First-principles data

PBEsol ΔSCF on r²SCAN+rVV10 geometries gives a surface Mo atom (bonded to 10 Mo, and to O of the adsorbate; level with the adsorbate-free surface's top heavy atom; one of 3 alike) beside intact adsorbed EtCOOH on pristine Mo(110) (adsorbed at a surface density of 0.89 × 10¹⁴ per cm²) (remark: its lab check passed, but had no case like this) a core-level Mo 3d5/2 binding energy (from the Fermi level, calibrated to one measured line) of 227.84 eV and a core-level Mo 3d5/2 binding-energy shift (relative to the substrate's own line) of -0.05 eV.